- F5O2Sc3 [Pnma, orthorhombic], absolute temperature 600 K: r²SCAN cubic force at classical thermal amplitudes (% of harmonic) 19, four-phonon scattering as a percentage of all scattering of heat-carrying phonons 13, percentage contribution of tunneling to thermal conductivity 44
- CuGaHg2Te4 [I-42m, tetragonal]: r2SCAN + SOC (remark: The undoped crystal's own electrons and holes change the coefficient by 10 μV/K or more up to 10¹⁹ per cm³ at 300 K, up to 10¹⁹ at 600 K and up to 10²⁰ at 900 K, and the second set's often at heavier doping and lower temperature too. Those values, of which some even have their sign reversed, hang on the gap, and on giving electrons and holes the same relaxation time. r2SCAN usually makes a gap too narrow) intrinsic Seebeck coefficient at 300 K with DOS scattering -88 μV K⁻¹, intrinsic Seebeck coefficient at 600 K with DOS scattering -57 μV K⁻¹, intrinsic Seebeck coefficient at 900 K with DOS scattering -44 μV K⁻¹